Simulation summary

With BLYP, we obtain for FeAl [Pm3̄m] a net magnetic moment μ of 0.3 Bohr magnetons per atom.
Calculations on the (001) surface of Ti2NbN3 [I4/mmm] (12.9 Å film) with DFT-PBEsol (remark: doubtful: it includes the strain energy of another functional's geometry) yield a surface energy per unit area of 1.7 J/m^2.